| formula | space group | case | theory | result |
|---|---|---|---|---|
| LuAgSe₂ | P4̄2₁m, #113 | - | r2SCAN | elastic Debye temperature 231.2 K |
| BaLi₂GeS₄ | I4̄2m, #121 | - | mTASK | mean electron mass 0.51 electron masses |
| ZrRu₃N₄ | Cmmm, #65 | - | TPSS | density of states within about 0.2 eV of the Fermi level 0.911 states/eV per atom |
| La₂YScO₆ | P6̄m2, #187 | -3% uniaxial strain along [0001] | HSE06 | calculated band gap 3.03 eV |